Simulation summary

r2SCAN meta-GGA run on monoclinic HfO2, interstitial nitrogen atom, spin magnetic moments of 0 and 1 μB in charge states +3 and +2, respectively (remark: a lower electronic state was found; such values missed their lab check) finished: relaxation energy (charge +3, from the geometry of charge +2) = 0.97 eV, Huang Rhys factor (charge +3, from the geometry of charge +2) = 23, effective phonon energy (charge +3, along the +3/+2 configuration coordinate) = 34 meV, relaxation energy (charge +2, from the geometry of charge +3) = 1.21 eV, Huang Rhys factor (charge +2, from the geometry of charge +3) = 30, effective phonon energy (charge +2, along the +3/+2 configuration coordinate) = 35 meV